Compound	Symmetry	Case	Functional	Remark	Result	observed
ruthenia	Pa-3	-	LDA	doubtful: it includes the strain energy of another functional's geometry	formation energy -1.37 eV per atom	RuO2 (tetragonal, P42/mnm): formation enthalpy = -305 kJ/mol (298 K)
NaBeAs	P4/nmm	-	SCAN	doubtful	conduction-band effective mass 0.36 m0	-
P2Te5	C2/m	-	mBEEF	-	electronic density of states near the Fermi level (within about 0.2 eV) 0.068 states/eV per atom	-
ordered Rb0.5Na0.5Mg0.25Zn0.75As	Fmm2	-	PBEsol	-	bulk modulus B0 25 GPa	-
In2Bi2Se5	P-3m1	-	LDA	-	VRH shear modulus G 23.10 GPa; aggregate Young's modulus Y (VRH) 60.46 GPa; elastic modulus C11 88.10 GPa; elastic modulus C12 35.26 GPa; elastic modulus C13 41.05 GPa; elastic modulus C33 65.81 GPa	-
BaAlGaSe4	Ama2	+1.5% uniaxial strain along [001]	r2SCAN	-	maximum distance from Ga to its first-shell neighbors 2.452 Å; average transverse strain -0.369 %	-
TiCoNiAl	Pmmm	-	EAM (force field)	without LO-TO splitting	highest Γ-point phonon frequency 316 cm^-1	-
Li2AuBr	Fm-3m	-	PBEsol	-	formation energy -0.71 eV per atom	-
Nb8AsP7	Cmm2	-	WC+SOC	-	electronic density of states near the Fermi level (within about 0.4 eV) 0.275 states/eV per atom	-
Ba2MoCuN	P4/mmm	-	PBEsol	doubtful: the result may have an error that comes from the set-up or the analysis	maximum local spin moment 0.843 μ_B	-
Cs3AgTe	P63/m	-1.5% uniaxial strain along [0001]	r2SCAN	doubtful	electronic density of states near the Fermi level (within about 0.2 eV) 0.353 states/eV per atom	-
Mo2IrZn	P4/mmm	-	RPA@PBEsol	doubtful: it includes the strain energy of another functional's geometry	formation energy 0.03 eV per atom	-
HfPbGe2O8	Cmm2	-	PET-MAD-S 1.6 (machine-learned potential)	without LO-TO splitting	highest Γ-point phonon frequency 806 cm^-1	-
FrCsPb2F6	Fm-3m	-1.6% biaxial strain in the (111) plane	PET-MAD-S 1.6 (machine-learned potential)	-	strain energy 1.830 meV/atom; average in-plane stress (σxx + σyy)/2 (tensile > 0) -0.781 GPa	-
Zn2SiO4	Fd-3m	-	PBEsol	-	lowest optical-branch frequency at the BZ center (negative for an imaginary mode) 94.76 cm^-1	-
Zr4N4At3Br	Fmm2	-	HSE06+D3(BJ)	doubtful	hole effective mass mh* harmonically averaged over directions 0.430 m0	-
BaCa3Si8	R32	-	HSE06	-	aggregate shear-wave velocity VS 3.172 km s⁻¹; θD from elastic constants 374.1 K	-
ordered BeCdS0.5Te1.5	Pmm2	-	PBEsol	-	lowest optical-branch frequency at the BZ center (negative for an imaginary mode) 27.09 cm^-1	-
CaF2	Fm-3m	-0.75% uniaxial strain along [111]	r2SCAN	-	calculated Eg^dir 8.252 eV	unstrained CaF2 (fluorite, Fm-3m): smallest direct gap = 11.7 eV (single crystal, Γ15-Γ1 interband transition, above exciton peak, reflection spectra)
LaLu3S4TeSe	P1	-	PBEsol	doubtful	hole effective mass mh* harmonically averaged over directions 0.789 m0	-
Cu3InSnSe2	R-3m	-	r2SCAN	-	formation energy -0.09 eV per atom	-
Ga2TeSSe	Cc	-	PBEsol	-	lowest optical-branch frequency at the BZ center (negative for an imaginary mode) 44.32 cm^-1; mean electronic dielectric constant ε∞ 6.858; n∞ (orientational average) 2.619	-
NbV2C2	R-3m	-	r2SCAN+SOC	-	atomic volume 11.1 A^3/atom	-
TaNb2Mo3	Cmmm	-	WC	-	electronic density of states near the Fermi level (within about 0.2 eV) 0.669 states/eV per atom	-
chalcopyrite-type zinc silicon diphosphide	-	at 5 GPa	r2SCAN	-	length of lattice vector a 5.290 Å; lattice parameter c 10.31 Å; calculated density 3.579 g/cm3; avg. NN distance rNN 2.249 Å; smallest first-neighbour distance of zinc 2.319 Å; maximum distance from Zn to its first-shell neighbors 2.319 Å	ZnSiP2 (chalcopyrite, I-42d) at ambient pressure: a = 5.4, c = 10.441 Å (298 K), density = 3.391 g/cm³ (X-ray)
Ba3CaMg2	P4/mmm	-	HSE06	-	calculated Eg 0.00 eV	-
Mg2ScPd3	P4/mmm	+3% uniaxial strain along [110], other dimensions held	HSE06	-	calculated Eg 0.00 eV	-
Li2GeSe2Te	Imm2	+3% biaxial strain in the (001) plane	PBEsol	without LO-TO splitting	highest Γ-point phonon frequency 365 cm^-1	-
cesium tetrabromopalladate	I4/mmm	-	DD-PBE0	-	calculated Eg 4.78 eV	-
In2GaP2As	I-4m2	+3% biaxial strain in the (001) plane	BEEF-vdW	-	atomic volume 26.5 A^3/atom	-
LaCuGa2	R-3m	on the lattice of LaAuGa2	PET-OMAD-S (machine-learned potential)	without LO-TO splitting	highest Γ-point phonon frequency 160 cm^-1	-
CsRbLi2TiSe4	P2	-	HSE06	-	lowest optical-branch frequency at the BZ center (negative for an imaginary mode) 19.29 cm^-1	-